Computed values

According to DD-PBE0 on r2SCAN geometries, an extra Ni atom in hydrogenated amorphous silicon nitride (SiN:H) with 20% H (charge 0, mean over cells' lowest sites) (remark: not checked against measurements; the glass is a bond-switching model; the glass settled further in some cells) has a dissolution energy with respect to a free Ni atom of -2.14 eV.
At the RPBE on r2SCAN geometries level, Co on the Ti site in tetragonal dititanium nitride (space group No. 136) (chemical potentials bounded by the elemental phases or spontaneous vacancy formation, competing compounds not considered) (remark: not checked against measurements) shows a defect formation energy of dissolved Co, Ti-rich chemical potentials, bulk Co reference of 2.32 eV and a defect formation energy of dissolved Co, N-rich chemical potentials, bulk Co reference of 0.54 eV.